Calculated properties

1. Ca2 Ge1 N4 Si1 (space group I4̄, No. 82): r2SCAN + SOC r2SCAN gap with the coupling 4.31 eV